r²SCANh run on Li2FeO3 [C2/m] finished: r²SCANh bandgap E_g = 1.92 eV, difference between the direct and fundamental band gaps (r2SCANh) = 0.03 eV
r²SCAN run on Na4Co3O8 [P1] (remark: the magnetic order is undecided) finished: total magnetic moment per atom = 0.00 μB per atom
r²SCAN run on TaB3 [C2/m] finished: cell volume per atom = 8.6 Å^3/atom
r²SCAN run on ZrRe2 [P63/mmc] finished: formation energy per atom = -0.41 eV atom⁻¹
r²SCAN+U run on Fe(SO4)F [C2/c] finished: total magnetic moment per atom = 0.00 μB per atom
r²SCAN run on Lu12Co5Pd2 [Imm2] finished: mass density = 10.59 g/cc, energy relative to competing phases = 77 meV/atom, E_coh = 4.65 eV atom⁻¹, DOS(E_F) = 0.77 per eV per atom
r²SCAN+U run on Na3Fe2PdO6 [C2/m] finished: calculated VBM–CBM gap = 0.92 eV
r²SCAN+rVV10 run on LiTlSe2 [I-42d] finished: formation energy per atom = -0.72 eV atom⁻¹
r²SCAN run on NaYCu2O4 [P4/mmm] finished: cell volume per atom = 11.5 Å^3/atom
r²SCAN+rVV10 run on PbSiSe3 [P21/c] finished: relative mass loss Δm/m_0 for the first Se removal step = 16.7 %
r²SCAN run on Cu(AsF6)F [Imma] finished: cell volume per atom = 14.0 Å^3/atom
r²SCAN+U fit to orders, mean field run on CsFe2F7 [Pmc21], transition: Néel finished: mean-field T_N from exchange constants fitted to magnetic orderings = 475 K
r²SCAN run on EuMg(SO4)2 [P-3] finished: formation energy per atom = -2.23 eV atom⁻¹
r²SCAN+rVV10 run on Rb2ReCl6 [Fm-3m] finished: mass density = 3.92 g/cc, energy relative to competing phases = -121 meV/atom, E_coh = 3.62 eV atom⁻¹
r²SCAN run on Cs2Cr3TiO12 [R32] finished: total magnetic moment per atom = 0.00 μB per atom
GGA-PBE run on Zr3Cu4Si6 [I4/mmm] finished: mass density = 5.87 g/cc, energy relative to competing phases = -26 meV/atom, E_coh = 5.15 eV atom⁻¹, DOS(E_F) = 0.23 per eV per atom
HSE run on iron(IV) fluoride [I41md] finished: calculated VBM–CBM gap = 3.70 eV
r²SCAN run on perovskite sodium trifluoromanganate finished: maximal altermagnetic spin-splitting energy = 0.01 eV, mean altermagnetic band splitting = 0.002 eV, altermagnetic (AM) stabilisation energy ΔE = min(E_non-AM) − min(E_AM) = 5.4 meV per magnetic atom
GGA-PBE run on strontium silicofluoride [R-3] finished: mass density = 2.82 g/cc, E_coh = 5.14 eV atom⁻¹
r²SCAN+U run on NaNiInF6 [P321] finished: mass density = 4.36 g/cc, energy relative to competing phases = -3 meV/atom
HSEsol run on Mg3TeSe2 [R3m] finished: calculated VBM–CBM gap = 2.48 eV
r²SCAN run on Fe2PtGa [P4/mmm] finished: largest site-resolved magnetic moment = 2.94 Bohr magnetons, saturation magnetic polarisation J_s = 1.22 T, magnitude of the spin polarisation P at the Fermi energy = 40 %, energy advantage of parallel spin alignment over the best alternative arrangement = 29 meV per magnetic atom
DD-r²SCANH with spin-orbit coupling run on K3InBr3Cl [Pm-3m] finished: calculated VBM–CBM gap = 3.37 eV
GGA-PBE run on thallous chromate [C2/m] finished: mass density = 6.28 g/cc, energy relative to competing phases = -111 meV/atom, E_coh = 4.43 eV atom⁻¹ [experiment: Tl2CrO4 (Pnma): density = 6.91 g/cm³]
r²SCAN run on tetragonal Mn2RhSn finished: formation energy per atom = -0.35 eV atom⁻¹
r²SCAN run on LiEuBi [Pnma] finished: largest site-resolved magnetic moment = 6.93 Bohr magnetons, saturation magnetic polarisation J_s = 0.98 T, magnitude of the spin polarisation P at the Fermi energy = 100 %, energy advantage of parallel spin alignment over the best alternative arrangement = 5 meV per magnetic atom
r²SCAN run on WReCo2Si2 [Cmc21] finished: total magnetic moment per atom = 0.00 μB per atom
HSE run on KAuBr2 [Pnma] finished: calculated direct band gap = 4.22 eV
r²SCAN run on LiNbN2 [Fdd2] finished: cell volume per atom = 10.2 Å^3/atom
r²SCAN+U run on δ-aluminum oxide hydroxide [Pmn21] finished: total magnetic moment per atom = 0.00 μB per atom
HSE run on KNaO [P4/nmm] finished: calculated direct band gap = 4.06 eV
r²SCAN run on NaAsF4 [P21212] finished: formation energy per atom = -2.51 eV atom⁻¹